Computed values

When the (110) surface of HfCu4Zn4 (I4/mmm) (11.9 Å film) is calculated with HSE06, the theoretical bandgap energy is 0.00 eV.
We ran HSE06 on AuAsTe (Cm, monoclinic) and found that its theoretical bandgap energy is 0.00 eV.
When Au4Ag3Sn2(001) (C2/m, monoclinic) (17.1 Å film) is calculated with HSE06, the theoretical bandgap energy is 0.00 eV.
We ran LDA on TiMo3(110) (Fm-3m, cubic) (11.0 Å film) and found that its theoretical bandgap energy is 0.00 eV.
We ran r2SCAN on a film, in (110) orientation, of YNiCu (about 9 Å thick (on the ordered crystal's own axes), with Zn for the outermost Cu) and found that its theoretical bandgap energy is 0.00 eV.
We ran HSE06 on HfTa5Mo6(001) (Immm, orthorhombic) (13.6 Å film) and found that its theoretical bandgap energy is 0.00 eV.
We ran revTPSS on CsCO (I4/mmm, tetragonal) and found that its theoretical bandgap energy is 2.61 eV.
When A15 V3Ge (Pm-3n) is calculated with MS2, the theoretical bandgap energy is 0.00 eV. Measurements on it find a band gap of 0 eV (A15, a metal, no gap).
When MgLaCu2(10-10) (P6_3/mmc, hexagonal) (11.9 Å film) is calculated with TASK, the theoretical bandgap energy is 0.00 eV.
When the (001) surface of RbTiSe2 (C2/c) (5.5 Å film) is calculated with PBEsol+DMFT, the theoretical bandgap energy is 0.00 eV.
We ran HSE06 on Hf2Ru(110) (P4/mmm, tetragonal) (4.5 Å film) and found that its theoretical bandgap energy is 0.00 eV.
When Ca3Bi3As2PSe3 (Cm, monoclinic) is calculated with PBEsol, the theoretical bandgap energy is 0.93 eV.